DFT results

With RPBE//r2SCAN+rVV10, we obtain for rearranged bare monoclinic ZrO2(001) after replacement of 5.6 O/nm² with 2 F each (1.07 nm² supercell) a ΔE_vac vs. the unmodified surface (referenced to the potential deep in the slab) of 0.78 eV.